First-principles data

tetragonal AuY3Zn2 [P4/mmm] by HISS → DOS within ~0.2 eV of E_F 0.546 states/eV per atom
trigonal GeSiSn [P3m1], -1% biaxial strain in the (0001) plane by r2SCAN → DOS within ~0.2 eV of E_F 0.018 states/eV per atom, E_strain 2.426 meV/atom, average in-plane stress (tensile positive) -1.554 GPa
Pd2AgSn2 [P-3m1] by r2SCAN → DOS within ~0.2 eV of E_F 0.289 states/eV per atom
rhombohedral ordered Sr0.5Ca0.5Br [R-3m] by optB86b-vdW → DOS within ~0.2 eV of E_F 0.601 states/eV per atom, average v_F 3.290 10⁵ m/s
Rh3AgGa2 [P2/m] by HSE06 → DOS within ~0.2 eV of E_F 0.362 states/eV per atom
SrNi2Cu3 [P6/mmm], on the lattice of SrNi2Zn3 by BLYP → DOS within ~0.2 eV of E_F 0.733 states/eV per atom, maximum atom-resolved spin moment 0.000 μB
rhombohedral AlCoNi2 [R-3m], on the lattice of CoNi2Cu by HSE06 → DOS within ~0.2 eV of E_F 0.527 states/eV per atom, near-E_F spin polarization -54.54 %, maximum atom-resolved spin moment 2.201 μB
ZnPtAs [F-43m], on the lattice of MgPtAs by N12 → DOS within ~0.2 eV of E_F 0.396 states/eV per atom, average v_F 7.481 10⁵ m/s, directionally averaged bare plasma frequency 5.891 eV, directionally averaged resistivity–mean free path product 11.45 10⁻¹⁶ Ω m²
cubic Al2NbTi [Fm-3m] by LDA (remark: doubtful) → DOS within ~0.2 eV of E_F 0.996 states/eV per atom
rhombohedral Mg2Pb3 [R-3m], +3.6% shear strain between [0001] and [11-20] by rMS-RPBEl (remark: doubtful) → DOS within ~0.2 eV of E_F 0.475 states/eV per atom
tetragonal Cu2MgRh [I4/mmm] by HISS+SOC → DOS within ~0.2 eV of E_F 0.367 states/eV per atom, average v_F 6.491 10⁵ m/s
orthorhombic HfSiZr [Ima2] by HSE06 → DOS within ~0.2 eV of E_F 0.361 states/eV per atom
orthorhombic B2Mn2Si [Cmmm], -2.4% biaxial strain in the (001) plane, other dimensions held by r2SCAN+rVV10 → DOS within ~0.2 eV of E_F 0.339 states/eV per atom, E_strain 25.11 meV/atom, average in-plane stress (tensile positive) -21.31 GPa
Au3Zn [P4/mmm] by vdW-DF-cx → DOS within ~0.2 eV of E_F 0.276 states/eV per atom, average v_F 11.48 10⁵ m/s, arithmetic mean of the Voigt and Reuss shear moduli 16.37 GPa, VRH Young's modulus 47.43 GPa, C11 164.2 GPa, C12 147.0 GPa
Li2Cu [I4/mmm], on the lattice of Ag2Cu by r2SCAN → DOS within ~0.2 eV of E_F 0.382 states/eV per atom, average v_F 6.952 10⁵ m/s, directionally averaged bare plasma frequency 6.916 eV, ab-plane unscreened plasma frequency 7.357 eV, Drude plasma energy ħω_p along the c axis 5.936 eV, directionally averaged resistivity–mean free path product 9.694 10⁻¹⁶ Ω m²
tetragonal Al2Sr [I41/amd], on the lattice of SrZn2 by PBEsol → DOS within ~0.2 eV of E_F 0.715 states/eV per atom, directionally averaged bare plasma frequency 4.216 eV, ab-plane unscreened plasma frequency 4.280 eV, Drude plasma energy ħω_p along the c axis 4.085 eV, directionally averaged resistivity–mean free path product 13.36 10⁻¹⁶ Ω m², ab-plane ρ × λ 12.36 10⁻¹⁶ Ω m²
orthorhombic IrV [Pmma] by LDA → DOS within ~0.2 eV of E_F 1.358 states/eV per atom, average v_F 2.866 10⁵ m/s
tetragonal Cu2MgPt [P4/mmm] by PBEsol → DOS within ~0.2 eV of E_F 0.209 states/eV per atom, average v_F 8.544 10⁵ m/s, arithmetic mean of the Voigt and Reuss shear moduli 68.67 GPa, VRH Young's modulus 178.7 GPa, C11 208.8 GPa, C12 114.1 GPa
hexagonal B6NbTa2 [P6/mmm] by r2SCAN → DOS within ~0.2 eV of E_F 0.311 states/eV per atom
tetragonal CInTi2Y [P4/mmm], on the lattice of ScTi2InC by WC → DOS within ~0.2 eV of E_F 0.651 states/eV per atom
rhombohedral GePd3Sr2 [R-3m] by r2SCAN → DOS within ~0.2 eV of E_F 0.417 states/eV per atom, directionally averaged bare plasma frequency 4.243 eV, ab-plane unscreened plasma frequency 3.548 eV, Drude plasma energy ħω_p along the c axis 5.370 eV, directionally averaged resistivity–mean free path product 17.36 10⁻¹⁶ Ω m², ab-plane ρ × λ 23.44 10⁻¹⁶ Ω m²
tetragonal Fe2MoNSc [P4/mmm] by mBEEF (remark: not the ground state) → DOS within ~0.2 eV of E_F 0.485 states/eV per atom, near-E_F spin polarization -72.74 %, maximum atom-resolved spin moment 2.312 μB
trigonal Al2La2NiZn3 [P3m1] by LDA → DOS within ~0.2 eV of E_F 0.646 states/eV per atom
rhombohedral Cu2LaSi [R-3m], on the lattice of LaNi2Si by HISS → DOS within ~0.2 eV of E_F 0.467 states/eV per atom, average v_F 5.746 10⁵ m/s